Computed values

pristine AlN (10-10) facet, surface N atom (bonded to 3 Al, and to Hf of the adsorbate; 0.1 Å above the adsorbate-free surface's top heavy atom) beside intact adsorbed Hf(NMe2)4, θ = 0.59 nm⁻²; HSE06 ΔSCF on r2SCAN+rVV10 geometries (remark: its lab check passed, but had no case like this; partly dissociated, with a bond stretched by over 18%); EB(N 1s) (adsorbate-free surface E_vac = 0, calibrated to one experimental line) 401.49 eV; N 1s relative binding energy (substrate line set to zero) 0.37 eV
bare β-Si3N4(0001), surface N atom (bonded to 2 Si, and to Si of the adsorbate; 0.1 Å below the adsorbate-free surface's top heavy atom) beside reacted SiMe2(NMe2)2 (split into C6H17N2Si (on N and Si) and H (on N)), coverage 0.67 per nm²; PBEsol ΔSCF on r2SCAN+rVV10 geometries (remark: its lab check passed, but had no case like this; the surface is metastable, as it has a lower form; other products may be lower); EB(N 1s) (adsorbate-free surface E_vac = 0, calibrated to one experimental line) 403.31 eV; N 1s relative binding energy (substrate line set to zero) 0.50 eV